Crystal & Space group & System & Functional & Remark & Result \\
\hline
(101)-oriented alpha-cristobalite SiO$_{2}$ with 4.9 Q3 Si-OH surface sites per nm² & - & band of the O-H stretch of hydrogen-bonded OH bonded to Si (one mode per cell) at the reacting site after the step O-Hf(OMe)3* → O-HfH(OMe)2* + H2C=O (earlier: Hf(OMe)4 monomer binds at O-H and loses OMe as MeOH), 1.6 nm² cell & rev-vdW-DF2 & such values missed their lab check in r2SCAN+rVV10; the product may have lower forms & harmonic normal-mode frequency 3122 1/cm \\
initially bare hexagonal La$_{2}$O$_{3}$(0001) after adsorption of 7.5 HF per nm² & - & 1.20 nm² cell & r2SCAN+rVV10 & a rebuilt layer, which a real surface needn't reach; from a provisional projection & bond-averaged ICOHP before surface treatment for the retained back bonds to lanthanum of a raised surface oxygen atom binding 1 added H -1.93 eV; mean ICOHP per surviving O–La back bond on the modified surface (lifted surface O bonded to 1 of the added H atoms) -2.33 eV \\
SiCl$_{4}$(ad) → SiCl$_{3}$(ad) + Cl(ad) on Co/Si-terminated CoSi(100) precovered with CH$_{2}$CHCH$_{2}$ at 3.4 × 10¹⁴ cm⁻² & - & 1.17 nm² cell & r2SCAN+rVV10//rev-vdW-DF2 & the same calculation in rev-vdW-DF2 missed its lab check on clean surfaces' barriers; the energy of spin polarization is rev-vdW-DF2's; the layer rearranges into a higher form than its reference, and a lower one may exist; the slab's lower magnetic state isn't used & barrier height from the adsorbed reactant to the transition state 1.20 eV; transition-state energy referenced to the vapor-phase reactant 0.76 eV \\
antiferrodistortive STO & - & Au substituting for Ti (Au$_{Ti}$), charge 0, spin 1/2, about C1 symmetry, nucleus: O with 1 Ti at 1.97 Å, 1 Au at 1.99 Å and 3 Sr at 2.59 to 2.91 Å, 1.99 Å from the atom with the most spin & HSE & this charge is never the stable one; some of the distortion may be the host's own & ¹⁷O isotropic hyperfine coupling constant -12.6 MHz; electron–nuclear dipolar coupling constant T for ¹⁷O (A∥ = A$_{iso}$ + 2T) -4.32 MHz; C$_{Q}$(¹⁷O) -8.45 MHz; electric field gradient asymmetry parameter 0.01; integrated spin magnetization in the atom's Voronoi volume 0.022 electrons; atomic s spin population ρ$_{s}$ (PAW sphere) 0.002 electrons \\
bare m-HfO$_{2}$(001) surface & - & etch step COF2(g) → COF (on 1 Hf and 1 O) + F (on 2 Hf), with the surface's Hf-O formed, and Hf-O parted (COF2 breaking its C-F bond), 1.06 nm² cell & ωB97M-V//r2SCAN+rVV10 & not checked against measurements; the surface is metastable, as it has a lower form & reactant adsorption energy before reaction (negative means binding) -0.92 eV; energy change from the separated reactants to the product -3.70 eV \\
monoclinic ZrO2 & P21/c & La on Zr's site, net spin 2 μB at charge +1 and 1 μB at charge 0 & r²SCAN & the same atoms are lower as another defect; one charge would lose its carrier to a band & configuration coordinate displacement ΔQ for the +1/0 transition 2.15 amu^½ Å; largest atom displacement on changing charge state, +1/0 0.29 Å \\
clean AlN(10$\bar{1}$0) & - & Ta atom (in C8H24N4Ta; bonded to 4 N, and to N of the surface) of reacted Ta(NMe2)5 (split into C8H24N4Ta (on Al and N) and C2H6N (on Al)), coverage 0.59 per nm² & HSE06 ΔSCF on r2SCAN+rVV10 geometries & not checked against measurements; other products may be lower; less sure, as electrons probably drifted into a level that the hole pulls down; less sure for a transition metal in a compound & Ta 4f7/2 CLS relative to Ta with 5 N neighbors in gaseous Ta(N(CH3)2)5 1.70 eV \\
NH$_{2}$NH on C$_{6}$H$_{6}$/Mo(110) at a precoverage of 1.7 C$_{6}$H$_{6}$/nm² & - & 1.75 nm² cell & r2SCAN+rVV10//rev-vdW-DF2 & the same calculation in rev-vdW-DF2 missed its lab check on clean surfaces & formation energy (reference species: NH$_{3}$(g), H$_{2}$(g)) -0.01 eV \\